Crystal  Symmetry  Case  Theory  Remark  Result
β-Si₃N₄(0001) surface terminated with 6.0 NH₂ and 6.0 NH per nm²  -  band of the umbrella of CH3 bonded to C (mixed with the wag of CH2 bonded to C and N; 4 modes per cell) at the reacting site after the step N-H* + Hf(NEtMe)4 → N-Hf(NEtMe)3* + HNEtMe, A_cell = 1.5 nm²  r²SCAN+rVV10  such values missed their lab check in r2SCAN+rVV10; the product may have lower forms  intensity-weighted mean harmonic frequency 1376 cm-1; harmonic vibrational frequency upon H-to-D isotopic substitution 1123 cm-1
dried non-crystalline SiO₂ with strained, surface-exposed Si and an areal density of 1.4 free OH per nm²  -  band of the antisymmetric Hf-Cl stretch of Cl bonded to Hf (2 modes per cell) at the reacting site after the step O-H* + HfCl4 → O-HfCl3* + HCl, A_cell = 1.5 nm²  DFT-PBEsol  such values missed their lab check in r2SCAN+rVV10; one small patch, and a learned potential made the glass; the product may have lower forms  intensity-weighted mean harmonic frequency 393 cm-1
Si(100)-(2×1), with one OH and one H on each dimer, and every OH on the same side of the row  -  band of the O-H stretch of OH bonded to Si (one mode per cell) at the reacting site after the step O-H* + MoO2Cl2 → O-MoO2Cl* + HCl, 1.2 nm² cell  DFT-PBEsol  the product may have lower forms  band position (harmonic approximation) 3667 cm-1
hydroxylated monoclinic HfO₂(1̄11) slab carrying 2.3 bridging and 2.3 terminal OH groups per square nanometer  -  band of the umbrella of CH3 bonded to Si (3 modes per cell) at the reacting site after the step O-H* + SiMe3(NMe2) → O-SiMe3* + HNMe2, A_cell = 1.3 nm²  r²SCAN+rVV10  such values missed their lab check in r2SCAN+rVV10; the product may have lower forms  intensity-weighted mean harmonic frequency 1263 cm-1; harmonic vibrational frequency upon H-to-D isotopic substitution 1007 cm-1
hafnium zirconate (HfZrO₄)  Pc  hydrogen in an interstitial position (Hᵢ), polar orthorhombic phase, Hf and Zr in alternate (001) planes, charge +1, C1 symmetry, local vibrational mode: the 2nd highest of 3, a bend or wag of H across its bond to O  PBEsol at r²SCAN's lattice  -  harmonic wavenumber ν̃ 927 cm-1
4H-carborundum  -  antisite carbon on the silicon sublattice paired with hydrogen in an interstitial position (C_Si–Hᵢ), 4H polytype, charge 0, Cs symmetry, local vibrational mode: the 4th highest of 5, mostly of atoms other than the defect's H and C, in a phonon gap  DFT-r2SCAN  its lab check passed, but had no case like this  harmonic wavenumber ν̃ 695 cm-1; ω_harm (¹²C → ¹³C at the defect's C) 694 cm-1; harmonic wavenumber for ¹²C → ¹³C substitution at a site 1.58 Å from the C atom of the defect 680 cm-1
pristine α-Al₂O₃(0001)  -  band of the umbrella of CH3 bonded to N (2 modes per cell) at the reacting site after the step SiMe3(NMe2) → SiMe3* + NMe2*, A_cell = 1.4 nm²  DFT-PBEsol  such values missed their lab check in r2SCAN+rVV10; the product may have lower forms  intensity-weighted mean harmonic frequency 1371 cm-1
rock-salt magnesia  -  hydrogen in an interstitial position paired with hydrogen in an interstitial position (Hᵢ–Hᵢ), charge 0, C3v symmetry, local vibrational mode: the 2nd highest of 4, a hindered rotation of H2, far from harmonic, 2-fold degenerate  RPBE at r²SCAN's lattice  the structure may be metastable in r2SCAN; the structure changed as it relaxed  harmonic vibrational frequency (78-site supercell, single k-point) 1574 cm-1
gaseous GaH2Cl⁺  -  doublet, cation of: chlorodihydridogallium  ωB97X-D3(BJ)  -  ω_harm (mode 1 of 6, numbered by increasing wavenumber) 265 cm-1; ω_harm (mode 2 of 6, numbered by increasing wavenumber) 436 cm-1; ω_harm (mode 3 of 6, numbered by increasing wavenumber) 487 cm-1; ω_harm (mode 4 of 6, numbered by increasing wavenumber) 575 cm-1; ω_harm (mode 5 of 6, numbered by increasing wavenumber) 1255 cm-1; ω_harm (mode 6 of 6, numbered by increasing wavenumber) 2175 cm-1
bare Ru(0001) surface  -  band of the antisymmetric C-H stretch of CH3 bonded to Ru and Si (2 modes per cell) at the reacting site before the step Cl* + SiMe3* → SiMe3Cl (earlier: SiMe3Cl dissociates at its bond to Cl), A_cell = 1.0 nm²  DFT-PBEsol  such values missed their lab check in r2SCAN+rVV10  intensity-weighted mean harmonic frequency 3049 cm-1
clean AlAs(110)  -  band of the antisymmetric C-H stretch of CH3 bonded to C (6 modes per cell) at the reacting site after the step AsH2C(CH3)3(g) → AsHC(CH3)3* + H* (at two bonded surface atoms (bare Al and bare As)), A_cell = 1.4 nm²  DFT-PBEsol  the product may have lower forms  intensity-weighted mean harmonic frequency 2991 cm-1
beta-gallia  -  carbon substitutional on oxygen paired with a tin substitutional on gallium (C_O–Sn_Ga), charge -1, at a 4-fold site of O and a 6-fold site of Ga, C1 symmetry, local vibrational mode: the only one, mainly a stretch of Ga-C  PBEsol at r²SCAN's lattice  its lab check passed, but had no case like this  harmonic wavenumber ν̃ 892 cm-1